DFT results

Ni3Pd4Cu (space group C2/m) by r2SCAN meta-GGA → mean atomic volume 13.1 Å3/atom
Ta2Mn3Os (space group R-3m) by r2SCAN meta-GGA → mean atomic volume 14.4 Å3/atom
Mo(PO4)F (space group C2/m, monoclinic) by r2SCAN+U → mean atomic volume 13.1 Å3/atom
intermetallic BaPt4Al6 (space group P-6m2, hexagonal) by r2SCAN meta-GGA → mean atomic volume 17.6 Å3/atom
intermetallic BaRhPtIn2 (space group P4/nmm, tetragonal) by r2SCAN meta-GGA → mean atomic volume 24.0 Å3/atom
NpPu4O10 (neptunium plutonium oxide) (space group I4/m, tetragonal) by r2SCAN+U → mean atomic volume 13.2 Å3/atom
La5Au4In (space group P4/mmm) by r2SCAN meta-GGA → mean atomic volume 27.6 Å3/atom
FeRhIr3B3 (iron rhodium iridium boride) (space group Pmmm, orthorhombic) by r2SCAN meta-GGA → mean atomic volume 11.3 Å3/atom